Compound; Space group; Functional; Manganese 3d occupation number per atom; Barycentre of the filled part of the Mn 3d band referenced to the Fermi energy [eV]; Niobium 4d occupation number per atom; Barycentre of the filled part of the Nb 4d band referenced to the Fermi energy [eV]; Phosphorus 3p occupation number per atom; Barycentre of the filled part of the P 3p band referenced to the Fermi energy [eV]
rhombohedral Mn3Nb(PO4)6; R3; r2SCAN+U; 4.7; -4.20; 2.5; -4.68; 1.0; -5.14